Computed values

Task: estimate the r²SCAN result for Be<sub>7</sub>SiN<sub>6</sub> (Pc).
Answer: computed electronic band gap 4.88 eV

Task: estimate the r²SCAN result for GaGeP (P3m1).
Answer: computed electronic band gap 0.19 eV

Q: What does HSE06 give for Ti2GeO6 (C2/m)?
A: The computed electronic band gap is 3.87 eV.

Task: estimate the r²SCAN result for MgIr7 (Fm-3m).
Answer: computed electronic band gap 0.00 eV

Task: estimate the PBEsol result for ZnAl (P-6m2).
Answer: computed electronic band gap 0.00 eV

Q: What does HSE06 give for K<sub>2</sub>ZnI<sub>2</sub>F<sub>2</sub> (I4/mmm)?
A: The computed electronic band gap is 3.77 eV.

Task: estimate the r2SCAN+rVV10 result for MnGe<sub>3</sub>Te<sub>4</sub> (P3m1).
Answer: computed electronic band gap 0.26 eV

Q: What does HSE06 give for KLaO2 (R-3m)?
A: The computed electronic band gap is 5.24 eV.